First-principles data

compound	space group	system	method	VBM depth below vacuum [eV]
(11-20)-oriented zinc silicon nitride surface	No. 160	9.1 Å film	PW91	5.34
ε-indium monoselenide	No. 187	2D sheet, 2 layers	DFT-LDA	5.85
(001)-oriented Ge<sub>2</sub>O<sub>6</sub>Ti surface	No. 5	11.7 Å film	revTPSS	8.28
silicon dioxide	-	(001)-oriented slab, about 9 Å thick, with Se for the outermost O	GGA-PBE	6.45